Within SCAN, tetragonal SnPbGeSi [#115] (4 + 4 superlattice) (remark: doubtful: it includes the strain energy of another functional's geometry) is found to have a formation energy of 0.2 eV/atom.